Computed values

DFT-r2SCAN predicts that O on P's site at the P core of the perfect 60° dislocation in InP (F-43m) (Burgers vector 1/2⟨110⟩, line along ⟨110⟩, glide plane (111), core structure: glide set, with a 5/7 ring and a single period, one defect per 16.7 Å of line) (remark: this method missed its lab check in Si; includes the potential of a charged line, which depends on the cell) has a defect–dislocation binding energy for q = +1, positive for attraction of 1.71 eV. HSE06 on r2SCAN geometries gives Se_N at an (a+c)-type threading mixed dislocation in hexagonal gallium nitride (GaN) (P63mc, hexagonal) (Burgers vector 1/3⟨11-23⟩, line along [0001], glide plane (1-100), lowest core structure found, one defect per 10.4 Å of line) (remark: the same calculation in r2SCAN missed its lab check in Si; may not be converged with the cell's size) a defect–dislocation binding energy for q = +1, positive for attraction of 2.65 eV. RPBE on PBEsol geometries gives Sb replacing W at a ⟨100⟩ dislocation of edge character in cubic tungsten (W) (Im-3m, cubic) (Burgers vector ⟨100⟩, line along ⟨011⟩, glide plane (011), one defect per 8.9 Å of line) (remark: the same calculation in r2SCAN missed its lab check) a dislocation binding energy Eb (Eb > 0 means attraction) of 2.24 eV. dielectric-dependent r2SCAN hybrid on r2SCAN geometries gives Cu substituting for Zn at an undissociated screw dislocation in cubic zinc sulfide (ZnS) (F-43m, cubic) (Burgers vector 1/2⟨110⟩, line along ⟨110⟩, core structure: shuffle set, in the middle of a six-membered ring, one defect per 15.2 Å of line) (remark: the same calculation in r2SCAN missed its lab check in Si) a defect–dislocation binding energy for q = -1, positive for attraction of 0.27 eV. DFT-r2SCAN predicts that the Ga vacancy at the Ga-core 30° Shockley partial in cubic gallium phosphide (GaP) (F-43m, cubic) (Burgers vector 1/6⟨112⟩, line along ⟨110⟩, glide plane (111), core structure: glide set, with its core atoms paired along the line, one defect per 15.4 Å of line) (remark: this method missed its lab check in Si) has a defect–dislocation binding energy for q = 0, positive for attraction of 2.34 eV. HSE06 on r2SCAN geometries gives Be_Si at a Lomer edge dislocation in cubic silicon (Si) (Fd-3m, cubic) (Burgers vector 1/2⟨110⟩, line along ⟨110⟩, glide plane (001), core structure: 5/7 ring, one defect per 15.4 Å of line) (remark: the same calculation in r2SCAN missed its lab check; the crystal between the cell's cores is strongly sheared) a segregation energy to the dislocation with EF at VBM + 0.23 eV, sign chosen so that positive means attraction of 1.07 eV and a segregation energy to the dislocation with EF at VBM + 0.93 eV, sign chosen so that positive means attraction of 0.64 eV. HSE06 on r2SCAN geometries gives interstitial H at the Zn core of the 30° Shockley partial in ZnTe (F-43m) (Burgers vector 1/6⟨112⟩, line along ⟨110⟩, glide plane (111), core structure: glide set, unreconstructed, one defect per 17.3 Å of line) (remark: the same calculation in r2SCAN missed its lab check in Si; includes the potential of a charged line, which depends on the cell) a binding energy to the dislocation (positive = attractive) for a mid-gap Fermi level, charge state -1 at the core and +1 in the bulk of 1.96 eV and a defect–dislocation binding energy for q = -1, positive for attraction of 2.00 eV. dielectric-dependent r2SCAN hybrid on r2SCAN geometries predicts that carbon on the silicon sublattice at the Si core of a basal 90° Shockley partial in hexagonal silicon carbide (SiC) (P63mc, hexagonal) (4H polytype, Burgers vector 1/3⟨1-100⟩, line along ⟨11-20⟩, glide plane (0001), core structure: glide set, with the single-period reconstruction, one defect per 12.3 Å of line) (remark: the same calculation in r2SCAN missed its lab check in Si) has a defect–dislocation binding energy for q = 0, positive for attraction of 1.23 eV. DFT-r2SCAN predicts that C on As's site at the B core of the 30° Shockley partial in BAs (F-43m) (Burgers vector 1/6⟨112⟩, line along ⟨110⟩, glide plane (111), core structure: glide set, with its core atoms paired along the line, one defect per 13.5 Å of line) (remark: this method missed its lab check in Si; the clean dislocation would itself be charged; includes the potential of a charged line, which depends on the cell) has a defect–dislocation binding energy for q = -1, positive for attraction of 0.40 eV. dielectric-dependent r2SCAN hybrid on r2SCAN geometries gives N on As's site at the Ga core of the perfect 60° dislocation in GaAs (F-43m) (Burgers vector 1/2⟨110⟩, line along ⟨110⟩, glide plane (111), core structure: glide set, with a 5/7 ring and a single period, one defect per 16.0 Å of line) (remark: the same calculation in r2SCAN missed its lab check in Si) a defect–dislocation binding energy for q = 0, positive for attraction of 1.03 eV. r2SCAN on PBEsol geometries predicts that Si on Zr's site at the prismatic ⟨a⟩ edge dislocation in Zr (P63/mmc) (Burgers vector 1/3⟨11-20⟩, line along [0001], glide plane (1-100), one defect per 10.2 Å of line) (remark: this method missed its lab check in other metals) has a dislocation binding energy Eb (Eb > 0 means attraction) of 0.87 eV. HSE06 on r2SCAN geometries predicts that F interstitial at the P-core 30° Shockley partial dislocation in cubic aluminum phosphide (AlP) (F-43m, cubic) (Burgers vector 1/6⟨112⟩, line along ⟨110⟩, glide plane (111), core structure: glide set, with its core atoms paired along the line, one defect per 15.5 Å of line) (remark: the same calculation in r2SCAN missed its lab check in Si; includes the potential of a charged line, which depends on the cell) has a segregation energy to the dislocation with EF at VBM + 1.08 eV, sign chosen so that positive means attraction of 1.34 eV and a segregation energy to the dislocation with EF at VBM + 1.72 eV, sign chosen so that positive means attraction of 1.34 eV. DFT-PBEsol predicts that carbon interstitial at a 71° mixed dislocation with Burgers vector b = 1/2⟨111⟩ in cubic tantalum (Ta) (Im-3m, cubic) (Burgers vector 1/2⟨111⟩, line along ⟨111⟩, glide plane (110), one defect per 8.5 Å of line) (remark: the same calculation in r2SCAN missed its lab check) has a dislocation binding energy Eb (Eb > 0 means attraction) of 0.51 eV.